Calculated properties

When lanthanum in place of silicon close to where SiO2 meets the polar surfaces of the 4H polytype of SiC (3.0 Å into the amorphous SiO2 from interface 2, the C face, (000-1), of 4H-SiC against SiO2, at a site bonded to 1 C + 3 O) is calculated with r2SCAN (remark: one site in one model; includes a wider rearrangement of the stack; not converged with the cell's size; the same calculation in HSE06 missed its lab check), the Fermi level above the 4H-SiC VBM at which charge states +1 and -1 have equal formation energy is 1.51 eV.